PBEsol on r2SCAN geometries run on Ni3Si (Pm-3m), Al migration by the vacancy mechanism, on Ni's site, paired with a vacancy of Ni (remark: not checked against measurements) finished: binding energy of the solute–vacancy pair (positive values mean binding) = 0.11 eV
PBEsol on r2SCAN geometries run on hexagonal MoP (molybdenum phosphide) (P6̄m2, #187), Hf diffusion by exchange with a vacancy, substitutional on the Mo site, paired with V_Mo (remark: not checked against measurements; a structure wasn't relaxed in its final electronic state) finished: binding energy of the solute–vacancy pair (positive values mean binding) = 0.03 eV
DFT (r2SCAN) run on orthorhombic TiSi₂ (titanium disilicide) (Cmcm, #63), Zn diffusion by exchange with a vacancy, substituting for Si, with an Si vacancy partner, cell setting a < c < b (remark: not checked against measurements) finished: binding energy of the solute–vacancy pair (positive values mean binding) = -0.15 eV
PBEsol on r2SCAN geometries run on orthorhombic ZrSi₂ (zirconium disilicide) (Cmcm, #63), Na diffusion by exchange with a vacancy, on Si's site, paired with a Si vacancy, axes c < a < b (remark: not checked against measurements) finished: binding energy of the solute–vacancy pair (positive values mean binding) = -0.09 eV
optB86b-vdW on r2SCAN geometries run on hexagonal Ti₂AlC (P6₃/mmc, #194), Zn diffusion by exchange with a vacancy, substitutional on the Al site, paired with V_Al (remark: not checked against measurements) finished: binding energy of the solute–vacancy pair (positive values mean binding) = 0.06 eV
RPBE on r2SCAN geometries run on cubic TiC (titanium monocarbide) (Fm3̄m, #225), Os diffusion by exchange with a vacancy, substitutional on the C site, paired with V_C (remark: not checked against measurements) finished: binding energy of the solute–vacancy pair (positive values mean binding) = 0.70 eV
PBEsol on r2SCAN geometries run on cubic ZrN (zirconium mononitride) (Fm3̄m, #225), Rh diffusion by exchange with a vacancy, substitutional on the Zr site, paired with V_Zr (remark: not checked against measurements) finished: binding energy of the solute–vacancy pair (positive values mean binding) = 0.00 eV
optB86b-vdW on r2SCAN geometries run on cubic NbC (niobium(IV) carbide) (Fm3̄m, #225), Ge diffusion by exchange with a vacancy, substitutional on the Nb site, paired with V_Nb (remark: not checked against measurements) finished: binding energy of the solute–vacancy pair (positive values mean binding) = -0.06 eV